Calculated properties

According to ωB97X-D3(BJ), gaseous CoHCl2 (name: dichlorohydridocobalt) has a zero-point energy EZP of 0.219 eV.